Simulation summary

At the ωB97M-V/SMD//B3LYP-D4 with 12 explicit outer waters level, the formation of [Ti(NH₃)(OH)₄] from [Ti(OH)₄(H₂O)₂] and NH₃ in aqueous solution with release of 2 H₂O (remark: not checked against measurements, and ωB97M-V/SMD's mean absolute error on binding constants is 1.8 log units) shows a log K value for the reaction at 25 °C of 3.4 and a standard reaction free energy ΔG° at 25 °C of -19.6 kJ/mol.
According to PBE0-D3(BJ)/SMD//B3LYP-D4 with 12 explicit outer waters, the aqueous equilibrium [NbO(OH)4(H2O)]⁻ + H3PO4 ⇌ [NbO(HPO4)(OH)2(H2O)]⁻ + 2 H2O (ligand, in any protonation state: phosphate) (remark: not checked against measurements, and ωB97M-V/SMD's mean absolute error on binding constants is 1.8 log units) has a log K value for the reaction at 25 °C of 5.0.
According to ωB97M-V/SMD//B3LYP-D4 with 12 explicit outer waters, the 1:1 reaction of aqueous [WO₄]²⁻ with dissolved HF yielding [WO₃F(OH)]²⁻ (remark: not checked against measurements, and ωB97M-V/SMD's mean absolute error on binding constants is 1.8 log units) has a log K value for the reaction at 25 °C of 1.3 and a standard reaction free energy ΔG° at 25 °C of -7.2 kJ/mol.
According to ωB97M-V/SMD//B3LYP-D4 with no outer waters and a literature proton hydration energy, the complexation of [TiCl₃(OH)(H₂O)₂] by Cl⁻ in water that consumes H⁺ and yields [TiCl₄(H₂O)₂] plus H₂O (remark: not checked against measurements, and ωB97M-V/SMD's mean absolute error on binding constants is 8.1 log units) has a log K value for the reaction at 25 °C of -1.6 and a standard reaction free energy ΔG° at 25 °C of 9.3 kJ/mol.
At the PBE0-D3(BJ)/SMD//B3LYP-D4 with 12 explicit outer waters level, the ligand-exchange equilibrium [Ru(HO₂)(OH)₃(H₂O)₂] + H₂O₂ ⇌ [Ru(HO₂)₂(OH)₂(H₂O)₂] + H₂O in water (ligand, in any protonation state: peroxide) (remark: not checked against measurements, and ωB97M-V/SMD's mean absolute error on binding constants is 1.8 log units) shows a log K value for the reaction at 25 °C of 6.6.
According to ωB97M-V/SMD//B3LYP-D4 with no outer waters and a literature proton hydration energy, [GeCl(OH)₄]⁻(aq) + Cl⁻(aq) + H⁺(aq) ⇌ [GeCl₂(OH)₃]⁻(aq) + H₂O (remark: not checked against measurements, and ωB97M-V/SMD's mean absolute error on binding constants is 8.1 log units) has a log K value for the reaction at 25 °C of 5.6 and a standard reaction free energy ΔG° at 25 °C of -32.1 kJ/mol.
At the PBE0-D3(BJ)/SMD//B3LYP-D4 with no outer waters level, the displacement of 2 H₂O from [Hf(OH)₂(H₂O)₆]²⁺(aq) by H₄SiO₄(aq) to form [Hf(H₃SiO₄)(OH)(H₂O)₅]²⁺(aq) (ligand, in any protonation state: silicate) (remark: not checked against measurements, and ωB97M-V/SMD's mean absolute error on binding constants is 8.1 log units) shows a log K value for the reaction at 25 °C of 6.1.
At the ωB97M-V/C-PCM//B3LYP-D4 with no outer waters level, the aqueous equilibrium [WO3(OH)]⁻ + C2H5NO2 ⇌ [WO2(C2H4NO2)(OH)2]⁻ (ligand, in any protonation state: glycinate) (remark: not checked against measurements, and ωB97M-V/SMD's mean absolute error on binding constants is 8.1 log units) shows a log K value for the reaction at 25 °C of 8.2.
According to ωB97M-V/SMD//B3LYP-D4 with 12 explicit outer waters, the conversion of [VO(OH)₃] to [VO(C₂O₄)(OH)(H₂O)₂] by uptake of one C₂H₂O₄ molecule in water (ligand, in any protonation state: oxalate) (remark: not checked against measurements, and ωB97M-V/SMD's mean absolute error on binding constants is 1.8 log units) has a log K value for the reaction at 25 °C of 4.2 and a standard reaction free energy ΔG° at 25 °C of -23.8 kJ/mol.
At the ωB97M-V/SMD//B3LYP-D4 with 12 explicit outer waters level, the aqueous equilibrium [Zr(OH)2(H2O)6]²⁺ + C2H4O2 ⇌ [Zr(C2H3O2)(OH)(H2O)6]²⁺ + H2O (ligand, in any protonation state: acetate) (remark: not checked against measurements, and ωB97M-V/SMD's mean absolute error on binding constants is 1.8 log units) shows a log K value for the reaction at 25 °C of 0.9 and a standard reaction free energy ΔG° at 25 °C of -5.3 kJ/mol.
At the LC-ωPBE-D3(BJ)/SMD//B3LYP-D4 with no outer waters and a literature proton hydration energy level, [Zr(OH)₄(H₂O)₂](aq) + NCS⁻(aq) + H⁺(aq) ⇌ [Zr(NCS)(OH)₃(H₂O)₂](aq) + H₂O (ligand, in any protonation state: thiocyanate) (remark: not checked against measurements, and ωB97M-V/SMD's mean absolute error on binding constants is 8.1 log units) shows a log K value for the reaction at 25 °C of 11.1.
According to ωB97M-V/C-PCM//B3LYP-D4 with no outer waters and a literature proton hydration energy, [Zr(OH)₄(H₂O)₂](aq) + CH₃O₃S⁻(aq) + H⁺(aq) ⇌ [Zr(CH₃O₃S)(OH)₃(H₂O)₂](aq) + H₂O (ligand, in any protonation state: methanesulfonate) (remark: not checked against measurements, and ωB97M-V/SMD's mean absolute error on binding constants is 8.1 log units) has a log K value for the reaction at 25 °C of 7.4.
At the PBE0-D3(BJ)/SMD//B3LYP-D4 with 12 explicit outer waters level, the aqueous equilibrium [Zr(OH)2(H2O)6]²⁺ + C2H8O7P2 ⇌ [Zr(C2H6O7P2)(H2O)6]²⁺ + 2 H2O (ligand, in any protonation state: 1-hydroxyethane-1,1-diphosphonate) (remark: not checked against measurements, and ωB97M-V/SMD's mean absolute error on binding constants is 1.8 log units) shows a log K value for the reaction at 25 °C of 8.2.
At the ωB97M-V/SMD//B3LYP-D4 with no outer waters level, the aqueous equilibrium [AsO2(OH)2]⁻ + C6H6O2 ⇌ [As(C6H4O2)(OH)4]⁻ (ligand, in any protonation state: catecholate) (remark: not checked against measurements, and ωB97M-V/SMD's mean absolute error on binding constants is 8.1 log units) shows a log K value for the reaction at 25 °C of -0.1 and a standard reaction free energy ΔG° at 25 °C of 0.4 kJ/mol.
According to DLPNO-CCSD(T)/CBS//B3LYP-D4 plus ωB97M-V/SMD solvation with no outer waters, the aqueous equilibrium [SbF2(OH)2]⁻ + HF ⇌ [SbF3(OH)]⁻ + H2O (remark: not checked against measurements, and ωB97M-V/SMD's mean absolute error on binding constants is 8.1 log units) has a log K value for the reaction at 25 °C of 6.7.
At the ωB97M-V/C-PCM//B3LYP-D4 with no outer waters level, the exchange reaction HF + [CrO₃(OH)]⁻ ⇌ H₂O + [CrO₃F]⁻ in aq. solution (remark: not checked against measurements, and ωB97M-V/SMD's mean absolute error on binding constants is 8.1 log units) shows a log K value for the reaction at 25 °C of 5.9.
At the ωB97M-V/SMD//B3LYP-D4 with 12 explicit outer waters level, the aqueous equilibrium [B(OH)3] + C2H4O2 ⇌ [B(C2H3O2)(OH)2] + H2O (ligand, in any protonation state: acetate) (remark: not checked against measurements, and ωB97M-V/SMD's mean absolute error on binding constants is 1.8 log units) shows a log K value for the reaction at 25 °C of -4.9 and a standard reaction free energy ΔG° at 25 °C of 28.1 kJ/mol.
According to PBE0-D3(BJ)/SMD//B3LYP-D4 with no outer waters, the conversion of [NbF₄(OH)(H₂O)] to [NbF₅(H₂O)₂] by uptake of one HF molecule in water (remark: not checked against measurements, and ωB97M-V/SMD's mean absolute error on binding constants is 8.1 log units) has a log K value for the reaction at 25 °C of 0.7.
At the ωB97M-V/SMD//B3LYP-D4 with 12 explicit outer waters level, [Zr(OH)₄(H₂O)₂](aq) + HCO₃⁻(aq) + H⁺(aq) ⇌ [Zr(CO₃)(OH)₂(H₂O)₃](aq) + H₂O (ligand, in any protonation state: carbonate) (remark: not checked against measurements, and ωB97M-V/SMD's mean absolute error on binding constants is 1.8 log units) shows a log K value for the reaction at 25 °C of 13.5 and a standard reaction free energy ΔG° at 25 °C of -77.0 kJ/mol.
According to DLPNO-CCSD(T)/CBS//B3LYP-D4 plus ωB97M-V/SMD solvation with no outer waters, the aqueous equilibrium [Ge(OH)4] + C2H4O2 ⇌ [Ge(C2H3O2)(OH)3(H2O)] (ligand, in any protonation state: acetate) (remark: not checked against measurements, and ωB97M-V/SMD's mean absolute error on binding constants is 8.1 log units) has a log K value for the reaction at 25 °C of -7.1.
At the ωB97M-V/SMD//B3LYP-D4 with no outer waters level, the ligand-exchange equilibrium [TaO(OH)₃(H₂O)₂] + H₄SiO₄ ⇌ [Ta(H₃SiO₄)(OH)₄(H₂O)] + H₂O in water (ligand, in any protonation state: silicate) (remark: not checked against measurements, and ωB97M-V/SMD's mean absolute error on binding constants is 8.1 log units) shows a log K value for the reaction at 25 °C of 5.0 and a standard reaction free energy ΔG° at 25 °C of -28.5 kJ/mol.
At the ωB97M-V/SMD//B3LYP-D4 with 12 explicit outer waters plus a DLPNO-CCSD(T) correction found without them level, the exchange reaction C₂H₄O₂ + [TeO(OH)₅]⁻ ⇌ H₂O + [TeO(C₂H₃O₂)(OH)₄]⁻ in aq. solution (ligand, in any protonation state: acetate) (remark: not checked against measurements, and ωB97M-V/SMD's mean absolute error on binding constants is 1.8 log units) shows a log K value for the reaction at 25 °C of -0.3.
According to DLPNO-CCSD(T)/CBS//B3LYP-D4 plus ωB97M-V/SMD solvation with no outer waters, the 1:1 reaction of aqueous [WO₄]²⁻ with dissolved C₆H₆O₂ yielding [WO₃(C₆H₄O₂)(H₂O)]²⁻ (ligand, in any protonation state: catecholate) (remark: not checked against measurements, and ωB97M-V/SMD's mean absolute error on binding constants is 8.1 log units) has a log K value for the reaction at 25 °C of 2.9.
At the PBE0-D3(BJ)/SMD//B3LYP-D4 with 12 explicit outer waters level, the 1:1 reaction of aqueous [WO₃F(OH)]²⁻ with dissolved HF yielding [WO₂F₂(OH)₂]²⁻ (remark: not checked against measurements, and ωB97M-V/SMD's mean absolute error on binding constants is 1.8 log units; a structure keeps a stray imaginary mode) shows a log K value for the reaction at 25 °C of 3.6.